{"compound": "Si", "space_group": "Fd3̄m", "system": "B on an interstitial site at the Frank sessile partial dislocation of interstitial type, Burgers vector 1/3⟨111⟩, line along ⟨110⟩, fault plane (111), core structure: 5/7 ring, with every atom fourfold, one defect per 15.4 Å of line", "method": "DFT-r2SCAN", "remark": "this method missed its lab check", "binding energy to the dislocation (positive if they attract, Fermi level at mid-gap, charge -1 at the core and +1 in the bulk) [eV]": 2.24, "binding energy to the dislocation (positive if they attract, charge +1) [eV]": 1.91, "binding energy to the dislocation (positive if they attract, charge 0) [eV]": 2.42, "binding energy to the dislocation (positive if they attract, charge -1) [eV]": 2.74}